Q: What does PBEsol ΔSCF on r²SCAN+rVV10 geometries give for a surface Cu atom (bonded to 8 Cu, and to Si of the adsorbate; level with the adsorbate-free surface's top heavy atom) beside reacted SiHCl3 (split into Cl2HSi (on Cu) and Cl (on Cu)) on pristine copper (100) substrate (at a coverage of 0.99/nm²) (remark: its lab check passed, but had no case like this; other products may be lower)?
A: The Cu 2p3/2 binding energy (referenced to the Fermi level, calibrated to one measured line) is 932.89 eV and the copper 2p3/2 core-electron binding energy shift (ΔCEBE) from the same level in the substrate is 0.08 eV.